According to SevenNet-l3i5 (machine-learned potential), Sr₂Si₂S₃O₃ in Fmmm, No. 69 has a shear modulus (Hill average) of 61.95 GPa, a Young's modulus (Hill average) of 152.1 GPa, a highest zone-centre vibration of the computed cell of 459.2 cm⁻¹, a Poisson's ratio (Hill average) of 0.228, a longitudinal speed of sound in a polycrystal of 6.520 km/s and a transverse speed of sound in a polycrystal of 3.871 km/s. According to DFT (r2SCAN), TiAuIn in Cmcm has a shear modulus (Hill average) of 44.44 GPa, a Young's modulus (Hill average) of 119.4 GPa, a Poisson's ratio (Hill average) of 0.343, a longitudinal speed of sound in a polycrystal of 4.154 km/s, a transverse speed of sound in a polycrystal of 2.029 km/s and an elastic Debye temperature of 256.8 K. According to DFT (PBEsol), Ga₂MgSeSTe₂ in P1, No. 1 has a shear modulus (Hill average) of 16.97 GPa, a Young's modulus (Hill average) of 43.31 GPa, a highest zone-centre vibration of the computed cell of 328.9 cm⁻¹, an energy of mixing from MgGa2Se2Te2 and MgGa2S2Te2 in the P1 structure of 0.722 meV/atom, a Poisson's ratio (Hill average) of 0.276 and a longitudinal speed of sound in a polycrystal of 3.456 km/s. At the DFT (PBEsol) level, Sr₄Zn₂As₂BiSb in Cm, No. 8 shows a shear modulus (Hill average) of 25.21 GPa, a Young's modulus (Hill average) of 61.57 GPa, a highest zone-centre vibration of the computed cell of 222.7 cm⁻¹, an energy of mixing from Sr2ZnAsBi and Sr2ZnAsSb in the Cmc21 structure of 0.699 meV/atom, a Poisson's ratio (Hill average) of 0.221 and a longitudinal speed of sound in a polycrystal of 3.611 km/s. According to SevenNet-0 (machine-learned potential), In6Al3GaP10 in C2 has a shear modulus (Hill average) of 29.17 GPa, a Young's modulus (Hill average) of 76.16 GPa, a highest zone-centre vibration of the computed cell of 381.9 cm⁻¹, an energy of mixing from In3Ga2P5 and In3Al2P5 in the I-4m2 structure of -0.837 meV/atom, a Poisson's ratio (Hill average) of 0.305 and a Vickers hardness (empirical estimate) of 4.405 GPa. According to PET-MAD-S 1.6 (machine-learned potential), PtCaH₄ in Immm, No. 71 has a shear modulus (Hill average) of 15.88 GPa, a Young's modulus (Hill average) of 43.01 GPa, a Poisson's ratio (Hill average) of 0.354, a longitudinal speed of sound in a polycrystal of 3.377 km/s, a transverse speed of sound in a polycrystal of 1.605 km/s and an elastic Debye temperature of 243.6 K. At the DFT (LDA) level, Cs2AlH5 in P4/mmm shows a shear modulus (Hill average) of 18.97 GPa, a Young's modulus (Hill average) of 45.23 GPa, an elastic constant C11 of 51.39 GPa, an elastic constant C12 of -0.18 GPa, an elastic constant C13 of 15.13 GPa and an elastic constant C33 of 64.01 GPa. At the MACE-MPA-0 (machine-learned potential) level, ordered CsRbTe₀.₅S₀.₅Se₂ in Cm, No. 8 shows a shear modulus (Hill average) of 4.47 GPa, a Young's modulus (Hill average) of 11.82 GPa, a highest zone-centre vibration of the computed cell of 328.7 cm⁻¹, an energy of mixing from Rb4TeSSe4 and Cs4TeSSe4 in the Cm structure of 3.580 meV/atom, a Poisson's ratio (Hill average) of 0.322 and a longitudinal speed of sound in a polycrystal of 2.113 km/s.